First-principles data

compound	symmetry	case	theory	remark	result	experiment
KNaSbNbO6	F-43m	-	r²SCAN	doubtful	orientationally averaged effective hole mass (harmonic average) 1.458 m_0	-
TiSiO4	P2	-	rigid-ion Morse (force field)	-	G_Hill 23.56 GPa; Hill Young's modulus EH 49.58 GPa	-
TaFeP	Pnma	(001) surface, 13.7 Å film	LDA	doubtful	E_vac − EF 4.14 eV	-
m-HfO2	-	(010) facet, 5.2 Å thick	GGA-PBE	-	electron affinity (EA) 1.80 eV	HfO2 (phase not stated): electron affinity = 2.7 eV
L11 CuNi	R-3m	(11-20) facet, 8.7 Å thick	GGA-PBEsol	-	average nearest-neighbor distance ⟨dNN⟩ 2.410 Å; slab thickness between the outermost nuclei 7.404 Å; minimum distance between any two atoms 2.348 Å	-
Ga3P2As	Cm	(010) facet, 5.8 Å thick	PBE+D3(BJ)	-	electron affinity (EA) 4.95 eV	-
CaPbB4C4	I422	(100) facet, 5.4 Å thick	HSE06@PBE	-	calculated bandgap energy 1.23 eV	-
Mg4SnGeSi2N8	P1	neutral Mg vacancy (V_Mg) (site 2 of 4), 32-atom cell, chemical potentials of the pure elements	GGA-PBEsol	-	energy of formation 6.72 eV	-
PtPd2NiSi2Ge2	Pm	-	GGA-PBEsol	-	density 9.496 g/cc; average nearest-neighbor distance ⟨dNN⟩ 2.407 Å; lattice parameter a 5.539 Å; lattice parameter b 3.522 Å; lattice constant c 5.989 Å; angle between the a and c axes of the conventional cell 90.55 °	-
Rb3Bi	P6_3/mmc	(0001) facet, 17.4 Å thick	r²SCAN	-	electron affinity (EA) 1.82 eV	-
Hf2ZrNbN4	Cmmm	-	rev-vdW-DF2	-	electronic density of states near the Fermi level (within about 0.4 eV) 0.350 states/eV per atom	-
GaAl5Sb6	P3m1	Sn-on-Al substitution (Sn_Al) (site 1 of 5), 1 out of 15	PET-OMAD-S+D3(BJ) (machine-learned potential)	-	substitution energy E_sub 0.35 eV	-